{"formula": "orthorhombic PtSi", "case": "(001) surface plane, 11.8 Å thick film", "xc": "r2SCAN", "surface energy [J/m2]": 1.6}
{"formula": "orthorhombic Ni3Sn2", "case": "(001) surface plane, 4.1 Å thick film", "xc": "PET-OMat-S (machine-learned potential)", "surface energy [J/m2]": 1.1}
{"formula": "ordered CuTe0.5Se0.5", "sg": "P-6m2", "case": "(11-20) surface plane, 4.1 Å thick film", "xc": "SevenNet-0 (machine-learned potential)", "surface energy [J/m2]": 0.1}
{"formula": "Ga3AsSb2", "sg": "Imm2", "case": "(010) surface, 12.9 Å film", "xc": "PBEsol+D3(BJ)", "remark": "doubtful: it includes the strain energy of another functional's geometry", "surface energy [J/m2]": 0.8}
{"formula": "beta-Ag2Te", "sg": "P21/c", "case": "(001) surface plane, 11.4 Å thick film", "xc": "PBEsol", "surface energy [J/m2]": 0.5}
{"formula": "β-Si3N4", "case": "(0001) surface plane, 7.3 Å thick film", "xc": "r2SCAN+D4", "surface energy [J/m2]": 3.2, "observed": "Si3N4 (phase not stated): mean surface energy = 1.8 J/m² (clean powder)"}
{"formula": "CoFe", "sg": "Cmmm", "case": "(010) surface, 4.0 Å film", "xc": "PET-OMat-S (machine-learned potential)", "surface energy [J/m2]": 2.3}
{"formula": "In2AlAs2Sb", "sg": "Imm2", "case": "(100) surface, 8.5 Å film", "xc": "SevenNet-l3i5+D3(BJ) (machine-learned potential)", "surface energy [J/m2]": 0.6}